First-principles data

| Formula | Space group | Case | Theory | Remark | Result |
|---|---|---|---|---|---|
| tetragonal MgIrGe | P4/nmm | point defect Mn_{Ir}, on 1 of 8 sublattice sites | optPBE-vdW | - | density of states within about 0.4 eV of the Fermi energy 0.387 states/eV per atom; spin polarisation of the electronic states near the Fermi level -0.23 %; net μ_spin per cell 2.315 μB; largest local spin magnetic moment μ_spin 2.557 μB |
| tetragonal La4YCu5 | P4/mmm | (110) surface plane, slab thickness = 7.5 Å | HSEsol | doubtful: the cells may differ in a second way, such as a distortion that only some of them made, so their differences needn't come from the stated change | work function φ 3.0 eV |